{"compound": "Fe5Co4", "space_group": "I4/mmm", "system": "(110) surface, 11.9 Å film", "method": "PBEsol", "density of states within about 0.2 eV of the Fermi level [states/eV per atom]": 0.824, "spin polarisation near the Fermi level [%]": -56.70, "largest spin moment on one atom [μB]": 2.772}
{"compound": "Al1 Pt5 Zn2", "space_group": "Pbam", "system": "(100) face, 13.5 Å slab", "method": "PBEsol", "density of states within about 0.2 eV of the Fermi level [states/eV per atom]": 0.491}
{"compound": "Ag2 Ba1 Bi2", "space_group": "P4/nmm", "method": "PBEsol", "density of states within about 0.2 eV of the Fermi level [states/eV per atom]": 0.337}
{"compound": "Si2 Te3", "space_group": "P-31m", "system": "sheet, 3-layer", "method": "r2SCAN", "density of states within about 0.2 eV of the Fermi level [states/eV per atom]": 0.336}
{"compound": "Al2 Cu1 Hf2 Ni3", "space_group": "P3m1", "system": "(11-20) face, 10.2 Å slab", "method": "HSE12s", "density of states within about 0.2 eV of the Fermi level [states/eV per atom]": 0.517}
{"compound": "Hf6Zn7", "space_group": "R-3m", "system": "(10-11) surface, 13.3 Å film", "method": "vdW-DF2", "density of states within about 0.2 eV of the Fermi level [states/eV per atom]": 0.933}
{"compound": "W3GeSi5", "space_group": "I4mm", "system": "(110) surface, 6.8 Å film", "method": "optB88-vdW", "density of states within about 0.2 eV of the Fermi level [states/eV per atom]": 0.666}
{"compound": "Mg2ZrTi", "space_group": "P4mm", "system": "(110) surface, 8.4 Å film", "method": "LDA", "density of states within about 0.2 eV of the Fermi level [states/eV per atom]": 1.199}
{"compound": "LaRh4Ge2", "space_group": "P42/mnm", "system": "(100) surface, 11.6 Å film", "method": "PBEsol", "density of states within about 0.2 eV of the Fermi level [states/eV per atom]": 0.674}
{"compound": "Br6 Rb2 W1", "space_group": "Fm-3m", "system": "(111) face, 11.9 Å slab", "method": "PBEsol", "density of states within about 0.2 eV of the Fermi level [states/eV per atom]": 1.185}
{"compound": "Co1 Ni4", "space_group": "R-3m", "method": "r2SCAN", "density of states within about 0.2 eV of the Fermi level [states/eV per atom]": 1.125, "spin polarisation near the Fermi level [%]": -75.48, "largest spin moment on one atom [μB]": 1.956}
{"compound": "Ca1 Pt4 Sn2 Y1", "space_group": "P-6m2", "system": "(11-20) face, 6.8 Å slab", "method": "PBEsol", "remark": "doubtful", "density of states within about 0.2 eV of the Fermi level [states/eV per atom]": 0.531}
{"compound": "Mo1 Rh1 Zr2", "space_group": "Fm-3m", "method": "OFR2", "density of states within about 0.2 eV of the Fermi level [states/eV per atom]": 0.820, "mean Fermi velocity [10⁵ m/s]": 3.795}
{"compound": "Ta1 Ti8", "space_group": "I4/mmm", "method": "optPBE-vdW", "density of states within about 0.2 eV of the Fermi level [states/eV per atom]": 1.673}
{"compound": "Ge1 Mn3 Sc2", "space_group": "P63/mmc", "system": "(10-10) face, 8.5 Å slab", "method": "PBEsol", "density of states within about 0.2 eV of the Fermi level [states/eV per atom]": 0.944, "spin polarisation near the Fermi level [%]": 6.75, "largest spin moment on one atom [μB]": 3.299}
{"compound": "hexagonal TiB2", "system": "(10-11) face, 6.1 Å slab", "method": "HSE06", "density of states within about 0.2 eV of the Fermi level [states/eV per atom]": 0.246}